First-principles data

We ran r2SCAN+rVV10 on CsTmCoS3 in Cmcm and found that its Cs 5p PDOS per atom integrated over occupied states is 6.0, its DOS-weighted average of E − E_VBM over occupied Cs 5p states is -8.10 eV, its Tm 5d PDOS per atom integrated over occupied states is 1.9, its Co 3d PDOS per atom integrated over occupied states is 7.4, its DOS-weighted average of E − E_VBM over occupied Co 3d states is -2.48 eV and its S 3p PDOS per atom integrated over occupied states is 4.9.
We ran r2SCAN+rVV10 on C16H13Cl3N2O3S in P-1 and found that its N 2p PDOS per atom integrated over occupied states is 3.4, its DOS-weighted average of E − E_VBM over occupied N 2p states is -4.39 eV, its S 3p PDOS per atom integrated over occupied states is 3.8, its DOS-weighted average of E − E_VBM over occupied S 3p states is -3.13 eV, its Cl 3p PDOS per atom integrated over occupied states is 5.0 and its DOS-weighted average of E − E_VBM over occupied Cl 3p states is -3.58 eV.
We ran DFT (r2SCAN) on 1:2 ordered perovskite barium magnesium tantalate and found that its Ba 5p PDOS per atom integrated over occupied states is 5.9, its DOS-weighted average of E − E_VBM over occupied Ba 5p states is -10.28 eV, its Ta 5d PDOS per atom integrated over occupied states is 2.4, its DOS-weighted average of E − E_VBM over occupied Ta 5d states is -3.25 eV, its O 2p PDOS per atom integrated over occupied states is 5.1 and its DOS-weighted average of E − E_VBM over occupied O 2p states is -1.86 eV.
When KLu5S8 in C2/m is calculated with r2SCAN+rVV10, the K 3p PDOS per atom integrated over occupied states is 6.0, the DOS-weighted average of E − E_VBM over occupied K 3p states is -13.38 eV, the Lu 5d PDOS per atom integrated over occupied states is 1.9, the Lu 4f PDOS per atom integrated over occupied states is 14, the DOS-weighted average of E − E_VBM over occupied Lu 4f states is -3.60 eV and the S 3p PDOS per atom integrated over occupied states is 4.8.